Computed values

CoHfF6 in P312 by r2SCAN+U → formation energy -3.42 eV/atom
Ti5SiSb2 in I4/mcm by r²SCAN → formation energy -0.70 eV/atom